{"compound": "NiCoLa₂Se₆", "space_group": "R-3", "system": "+4.5% [1-100]/[0001] shear strain", "method": "DFT-PBE", "average nearest-neighbor distance [Å]": 2.567, "minimum distance from Ni to its nearest neighbors [Å]": 2.465, "d_max from Ni to its first coordination shell [Å]": 2.558}
{"compound": "ZrTi3O8", "space_group": "P2", "system": "+1.6% uniaxial strain along [001]", "method": "DFT-PBE", "calculated VBM–CBM gap [eV]": 2.69}